First-principles data

tetragonal Rb$_{2}$TaOF$_{5}$ [I4mm]
functional: r2SCAN shifted to the HSE06 gap
refractive index at long wavelengths: 1.50
electronic permittivity: 2.24
refractive index at 589 nm: 1.51
birefringence at long wavelengths: 0.083
birefringence at 589 nm: 0.089
Abbe number: 68

La4As2S9 [Pbcn]
functional: r2SCAN+rVV10 shifted to the HSE06 gap
refractive index at long wavelengths: 2.55
electronic permittivity: 6.50
refractive index at 589 nm: 2.72
birefringence at long wavelengths: 0.062
birefringence at 589 nm: 0.059
Abbe number: 11

monoclinic Y$_{2}$S$_{3}$ (yttrium sesquisulfide) [P2$_{1}$/m]
functional: r2SCAN shifted to the HSE06 gap
refractive index at long wavelengths: 2.48
electronic permittivity: 6.13
refractive index at 589 nm: 2.64
birefringence at long wavelengths: 0.027
birefringence at 589 nm: 0.035
onset of direct absorption at 1 per μm: 2.61 eV

orthorhombic Sr$_{2}$YAlS$_{5}$ [Cmc2$_{1}$]
functional: r2SCAN shifted to the HSE06 gap
refractive index at long wavelengths: 2.21
electronic permittivity: 4.88
refractive index at 589 nm: 2.30
birefringence at long wavelengths: 0.027
birefringence at 589 nm: 0.034
Abbe number: 19

tetragonal ZrTaVO$_{6}$ [P4$_{2}$nm]
functional: r2SCAN+U shifted to the HSE06 gap
refractive index at long wavelengths: 2.14
electronic permittivity: 4.59
refractive index at 589 nm: 2.20
birefringence at long wavelengths: 0.086
birefringence at 589 nm: 0.088
Abbe number: 25

K2NbSi6O15 [P-1]
functional: r2SCAN shifted to the HSE06 gap
refractive index at long wavelengths: 1.59
electronic permittivity: 2.54
refractive index at 589 nm: 1.61
birefringence at long wavelengths: 0.016
birefringence at 589 nm: 0.016
onset of direct absorption at 1 per μm: 6.26 eV

MnInF5 [Immm]
functional: r2SCAN+U shifted to the HSE06 gap
refractive index at long wavelengths: 1.45
electronic permittivity: 2.12
refractive index at 589 nm: 1.47
birefringence at long wavelengths: 0.010
birefringence at 589 nm: 0.011
Abbe number: 60

SrAg2MnV2O8 [C2/c]
functional: r2SCAN+U shifted to the HSE06 gap
refractive index at long wavelengths: 2.15
electronic permittivity: 4.60
refractive index at 589 nm: 2.23
birefringence at long wavelengths: 0.061
birefringence at 589 nm: 0.067
Abbe number: 16

HfAs2O7 [C2/c]
functional: r2SCAN shifted to the HSE06 gap
refractive index at long wavelengths: 1.75
electronic permittivity: 3.07
refractive index at 589 nm: 1.77
birefringence at long wavelengths: 0.035
birefringence at 589 nm: 0.038
Abbe number: 51

monoclinic Sr$_{2}$Mn(OH)$_{6}$ [P2$_{1}$/c]
functional: r2SCAN+U shifted to the HSE06 gap
refractive index at long wavelengths: 1.68
electronic permittivity: 2.83
refractive index at 589 nm: 1.70
birefringence at long wavelengths: 0.007
birefringence at 589 nm: 0.007
Abbe number: 52

cubic Rb₂MnH₆ [Fm3̄m]
functional: r2SCAN shifted to the HSE06 gap
refractive index at long wavelengths: 1.68
electronic permittivity: 2.82
refractive index at 589 nm: 1.73
Abbe number: 20
onset of direct absorption at 1 per μm: 4.55 eV
calculated onset above band gap: 0.00 eV

tetragonal KAgNi$_{2}$F$_{6}$ [P4/mmm]
functional: r2SCAN+U shifted to the HSE06 gap
refractive index at long wavelengths: 1.59
electronic permittivity: 2.54
refractive index at 589 nm: 1.61
birefringence at long wavelengths: 0.002
birefringence at 589 nm: 0.003
Abbe number: 56

NbPCl10 [P-1]
functional: r2SCAN+rVV10 shifted to the HSE06 gap
refractive index at long wavelengths: 1.97
electronic permittivity: 3.90
refractive index at 589 nm: 2.07
birefringence at long wavelengths: 0.020
birefringence at 589 nm: 0.025
Abbe number: 13

monoclinic Na$_{5}$TlS$_{4}$ [P2$_{1}$/m]
functional: r2SCAN shifted to the HSE06 gap
refractive index at long wavelengths: 2.09
electronic permittivity: 4.39
refractive index at 589 nm: 2.28
birefringence at long wavelengths: 0.049
birefringence at 589 nm: 0.112
onset of direct absorption at 1 per μm: 2.39 eV

tetragonal Ba$_{2}$ScHO$_{3}$ [I4mm]
functional: r2SCAN shifted to the HSE06 gap
refractive index at long wavelengths: 1.97
electronic permittivity: 3.88
refractive index at 589 nm: 2.01
birefringence at long wavelengths: 0.026
birefringence at 589 nm: 0.028
Abbe number: 31

tetragonal BiGa$_{2}$S$_{4}$ [P4/nnc]
functional: r2SCAN shifted to the HSE06 gap
refractive index at long wavelengths: 2.58
electronic permittivity: 6.65
refractive index at 589 nm: 2.78
birefringence at long wavelengths: 0.016
birefringence at 589 nm: 0.009
Abbe number: 9.9

kieserite-type FeSO$_{4}$·H$_{2}$O
functional: r2SCAN+U shifted to the HSE06 gap
refractive index at long wavelengths: 1.65
electronic permittivity: 2.72
refractive index at 589 nm: 1.66
birefringence at long wavelengths: 0.062
birefringence at 589 nm: 0.065
Abbe number: 60
lab value: refractive index = 1.623 (szomolnokite, at 589 nm)

tetragonal Ba$_{2}$Cu$_{2}$TeSeF$_{2}$ [P4mm]
functional: r2SCAN shifted to the HSE06 gap
refractive index at long wavelengths: 2.38
electronic permittivity: 5.68
refractive index at 589 nm: 2.56
birefringence at long wavelengths: 0.156
birefringence at 589 nm: 0.237
onset of direct absorption at 1 per μm: 2.72 eV

orthorhombic LaCmZr$_{2}$O$_{7}$ [Imma]
functional: r2SCAN shifted to the HSE06 gap
refractive index at long wavelengths: 2.04
electronic permittivity: 4.17
refractive index at 589 nm: 2.08
birefringence at long wavelengths: 0.003
birefringence at 589 nm: 0.003
Abbe number: 41

rhombohedral DyHBr$_{2}$ [R3m]
functional: r2SCAN+rVV10 shifted to the HSE06 gap
refractive index at long wavelengths: 2.09
electronic permittivity: 4.37
refractive index at 589 nm: 2.15
birefringence at long wavelengths: 0.073
birefringence at 589 nm: 0.087
Abbe number: 25

Li2TlTaS4 [I-42m]
functional: r2SCAN shifted to the HSE06 gap
refractive index at long wavelengths: 2.39
electronic permittivity: 5.72
refractive index at 589 nm: 2.60
birefringence at long wavelengths: 0.063
birefringence at 589 nm: 0.129
Abbe number: 7.1

cubic KLiBaZnF$_{6}$ [F-43m]
functional: r2SCAN shifted to the HSE06 gap
refractive index at long wavelengths: 1.51
electronic permittivity: 2.27
refractive index at 589 nm: 1.51
Abbe number: 100
onset of direct absorption at 1 per μm: 9.49 eV
calculated onset above band gap: 1.21 eV

monoclinic K₂WBr₄Cl₂ [C2/m]
functional: r2SCAN+U+rVV10 shifted to the HSE06 gap
refractive index at long wavelengths: 2.01
electronic permittivity: 4.03
refractive index at 589 nm: 2.19
birefringence at long wavelengths: 0.035
birefringence at 589 nm: 0.110
onset of direct absorption at 1 per μm: 1.50 eV

monoclinic K$_{2}$SiSe$_{3}$ [C2/m]
functional: r2SCAN+rVV10 shifted to the HSE06 gap
refractive index at long wavelengths: 2.04
electronic permittivity: 4.18
refractive index at 589 nm: 2.13
birefringence at long wavelengths: 0.106
birefringence at 589 nm: 0.127
Abbe number: 17